compound & case & theory & result \\
\hline
reaction Ru(C2H5)Cp(CO)2* + O* → Ru(cyclo[CCHCHCHCH])(C2H5)(CO)2* + OH* on Ru(0001) precovered with 5.0 O per nm² & 1.59 nm² cell & rev-vdW-DF2 & C-H distance in the transition state (breaking bond) 1.31 Å; H-O distance in the transition state (forming bond) 1.35 Å; magnitude of the transition state's imaginary frequency (rigid slab) 1292 cm-1; net Bader charge on the adsorbate in the transition state -1.39 e; zero-point correction to the forward barrier -0.16 eV \\
surface reaction CHCHCHCHCCH(ads) + O(ads) → CHCCHCHCCH(ads) + OH(ads) on Mo(111) & - & rev-vdW-DF2 & C-H distance in the transition state (breaking bond) 1.38 Å; H-O distance in the transition state (forming bond) 1.31 Å; magnitude of the transition state's imaginary frequency (rigid slab) 1399 cm-1; net Bader charge on the adsorbate in the transition state -3.46 e; zero-point correction to the forward barrier -0.16 eV \\
the reaction Rh(CH2CHCH2)3* + O* → Rh(CH2CHCH2)2(CH2CHCH)* + OH* on Rh(111) precovered with 10.2 O per nm² & 1.57 nm² cell & rev-vdW-DF2 & C-H distance in the transition state (breaking bond) 1.34 Å; H-O distance in the transition state (forming bond) 1.31 Å; magnitude of the transition state's imaginary frequency (rigid slab) 1351 cm-1; net Bader charge on the adsorbate in the transition state -0.04 e; zero-point correction to the forward barrier -0.16 eV \\
cyclo[CH$_2$CH$_2$CH$_2$CH$_2$CH$_2$CH$_2$]* → cyclo[CH$_2$CH$_2$CH$_2$CH$_2$CH$_2$CH]* + H* on Ir(111) & - & rev-vdW-DF2 & C-H distance in the transition state (breaking bond) 1.60 Å; magnitude of the transition state's imaginary frequency (rigid slab) 795 cm-1; net Bader charge on the adsorbate in the transition state 0.11 e; zero-point correction to the forward barrier -0.10 eV \\